Calculated properties

Task: estimate the r2SCAN+rVV10 result for CsLiCr2As2 (P4/nmm, tetragonal).
Answer: volumetric mass density 4.79 g/cm^3, formation energy with respect to competing phases 72 meV/atom, cohesive energy 3.08 eV per atom and DOS(E_F) 0.61 per eV per atom

Q: What does r²SCAN give for ScNiRhGa4 (P4/mmm, tetragonal)?
A: The magnetization M is 0.0 μB per atom.

Task: estimate the LDA result for CsAs3F10 (Cm) (compare: mixture).
Answer: V_0 (LDA) 17.35 Å³/atom and LDA-calculated formation enthalpy ΔH_f at 0 K -2.401 eV per atom

Task: estimate the r²SCAN result for Rb8LaFe (Fmmm).
Answer: average volume per atom 73 Å³/atom

Task: estimate the r²SCAN result for PbZn2O4 (Imma).
Answer: formation energy from the elements -1.3 eV per atom

Q: What does r2SCAN+rVV10 give for Mn3Cr2S8 (Imm2, orthorhombic)?
A: The formation energy from the elements is -0.9 eV per atom.

Q: What does r2SCAN+rVV10 give for Cs2ReCl6 (Fm-3m, cubic)?
A: The compression modulus is 16 GPa.

Q: What does r²SCAN give for RaMnCrO4 (Cc, monoclinic)?
A: The maximum magnetic moment on an individual atom is 3.80 μB and the saturation magnetization is 0.30 T.

Task: estimate the r²SCAN result for LuMgPb (I4/mmm).
Answer: compression modulus 60 GPa

Q: What does r2SCAN+rVV10 give for AgBiSn2Se4 (R-3m, rhombohedral)?
A: The formation energy from the elements is -0.4 eV per atom.

Q: What does r2SCAN+rVV10 give for SnSe (P6_3mc, hexagonal)?
A: The theoretical band-gap energy is 0.0 eV.
In experiments on SnSe (Pnma), the band gap is 0.9 eV (approximate).

Q: What does r2SCAN+U with independent particles and HSE06's gap, at long wavelengths give for Sr3MnNb2O9 (P321) (gap: HSE06, wavelength: 589, thickness: 500)?
A: The zero-frequency IPA refractive index n(0) is 2.10 and the Δn(ω→0) in the IPA is 0.034.

Q: What does r²SCAN give for ReOs8Ir (R3m, rhombohedral)?
A: The formation energy from the elements is 0.0 eV per atom.

Task: estimate the DD-RSH-CAM with spin-orbit coupling result for Ba4CdZnP4 (P2_1, monoclinic).
Answer: theoretical DD-RSH-CAM minimum direct gap minus fundamental gap 0.00 eV

Q: What does r²SCAN give for CaCd2 (P6/mmm, hexagonal)?
A: The magnetization M is 0.0 μB per atom.

Task: estimate the PBEsol+U+V result for MgFeO3 (R3) (element: Fe).
Answer: mean U_LR 7.16 eV, linear-response inter-site V averaged over the ligands 1.32 eV and d character of the VBM (PBEsol+U+V) 12 %

Task: estimate the r²SCAN result for Ni3In2 (R-3m, rhombohedral).
Answer: magnetization M 0.0 μB per atom

Q: What does a learned potential, which relaxed it where DFT didn't give for LuB2C6 (P2/m)?
A: The MLIP-relaxed volume is 9.80 Å³/atom, the energy of formation from structural optimisation using only a machine-learning force field is -0.171 eV per atom and the energy above hull after MLIP-only relaxation is 123 meV/atom.

Task: estimate the r2SCAN+rVV10 result for NbCl4 (C2/m, monoclinic).
Answer: theoretical direct gap E_g^dir 1.26 eV

Q: What does r²SCAN give for FeCoRhSi (F-43m, cubic)?
A: The maximum magnetic moment on an individual atom is 3.23 μB, the saturation magnetization is 1.34 T, the Fermi-level spin polarization magnitude is 53 % and the lowest energy among non-FM spin configurations, referenced to FM is 145 meV per magnetic atom.

Task: estimate the r²SCAN result for PtGa2Te4 (P-3m1, trigonal).
Answer: magnetization M 0.0 μB per atom

Q: What does r²SCAN give for scheelite ScVO4?
A: The formation energy from the elements is -3.1 eV per atom.

Task: estimate the r2SCAN+U result for FeVF8 (C2/m, monoclinic).
Answer: maximum magnetic moment on an individual atom 4.08 μB, saturation magnetization 0.00 T and lowest energy among non-FM spin configurations, referenced to FM -94 meV per magnetic atom

Task: estimate the r2SCAN+rVV10 result for RbGe3AsS5 (Cc, monoclinic).
Answer: formation energy with respect to competing phases 25 meV/atom